First-principles data

Q: What does HSE06 hybrid DFT give for Li3NdSb2 (space group P-3m1)?
A: The undoped Seebeck coefficient (300 K) is -16 μV/K, the undoped Seebeck coefficient (600 K) is -15 μV/K and the undoped Seebeck coefficient (900 K) is -11 μV/K.

Task: estimate the HSE06 hybrid DFT result for Tb2O3 (space group C2/m).
Answer: electronic permittivity 3.92, refractive index 1.98, birefringence 0.038, reflectance below the gap 0.108 and electronic polarisability 8.22 Å³ per formula unit
When Tb2O3 (Ia-3) is measured, the refractive index is 1.94 (ceramic). When Tb2O3 (cubic C-type, Ia-3) is measured, the electronic permittivity is 4.5.

Task: estimate the HSE06+SOC result for electrons as charge carriers in ordered In₀.₇₅Al₀.₂₅As (space group P4̄3m).
Answer: Seebeck coefficient at 300 K (doping 1e+18 per cm³) -154 μV/K and Seebeck coefficient at 300 K (doping 1e+19 per cm³) -47 μV/K

Task: estimate the HSE06+SOC result for electrons as charge carriers in tellurium pentoxide (space group P2₁).
Answer: Seebeck coefficient at 900 K (doping 1e+18 per cm³) -664 μV/K, Seebeck coefficient at 900 K (doping 1e+19 per cm³) -466 μV/K, Seebeck coefficient at 900 K (doping 1e+20 per cm³) -271 μV/K and Seebeck coefficient at 900 K (doping 1e+21 per cm³) -96 μV/K

Task: estimate the r2SCAN meta-GGA result for Y₂AgAuO₄ (space group P6̄m2).
Answer: static dielectric constant 10.5

Q: What does r2SCAN meta-GGA give for Rb₂YPuO₆ (space group Fm3̄m)?
A: The mean phonon frequency (Rb) is 104 cm-1, the mean phonon frequency (Y) is 177 cm-1, the mean phonon frequency (Pu) is 183 cm-1 and the mean phonon frequency (O) is 348 cm-1.

Q: What does r2SCAN+U give for Ca₂CrSbO₆ (space group P2₁/m) (T/K = 600)?
A: The frequency below which heat is carried in 100 nm grains (50%) is 94 cm-1 and the frequency below which heat is carried in 100 nm grains (90%) is 326 cm-1.

Q: What does r2SCAN meta-GGA give for Eu₂BrClF₂ (space group P4mm)?
A: The mean on site force constant (Eu) is 99 N/m, the mean on site force constant (Br) is 60 N/m, the mean on site force constant (Cl) is 46 N/m and the mean on site force constant (F) is 74 N/m.